compound	symmetry	system	functional	electronic density of states near the Fermi level (within about 0.4 eV) [states/eV per atom]
C1 N3 Ti4	No. 65	F replacing N (site 1 of 2), dopant: F, 8.33%	DFT (r2SCAN)	0.375
Zr2CoGe2	C2/m	Hf substituting for Zr (15-fold site), 12.5% Hf	hybrid DFT (HSE06)	0.447